Computed values

crystal; symmetry; case; functional; remark; electron effective mass m* [mₑ]
magnesium tin zinc oxide (Mg₂SnZnO₄); P2/m; at p = 4 GPa; GGA-PBEsol; doubtful; 0.46
C14H16Cl2N2O6; P-1; at 2 GPa; r²SCAN+D3(BJ); doubtful; 6.35
scandium lead tantalum oxide (ScPb₂TaO₆); P4/mmm; -; revTPSS; doubtful; 0.44
thallium rhodium sulfide (TlRhS₂); R3m; -; HSE; -; 0.40